Calculated properties

aqueous cleavage of the P-O bond of [P(O)(OH)2-OP(O)2(OH)]⁻ by water, direct reaction in pure water with 3 more waters included explicitly, no intermediate adduct by PBE0-D3(BJ)/SMD//B3LYP-D4 (remark: this method missed its lab check) → ΔG of the reactant complex vs. separated reactants (25 °C) -26.7 kJ/mol, Gibbs energy of the transition state relative to the separated reactants (P-O forms and P-O breaks, 25 °C) 97.5 kJ/mol, relative Gibbs energy of the post-reaction complex (25 °C, separated reactants as zero) -49.5 kJ/mol
Ru(tmm)(CO)3 adsorbed on Ru(10-15), tmm: trimethylenemethane by rev-vdW-DF2 → shortest Ru_ads–Ru_surf distance 2.71 Å, shortest C–Ru bond length between adsorbate and surface 2.00 Å, shortest O–Ru bond length between adsorbate and surface 2.24 Å, maximum Ru-C bond length within the adsorbate 2.23 Å, largest C-C bond length inside the adsorbate 1.49 Å, maximum C-O bond length within the adsorbate 1.27 Å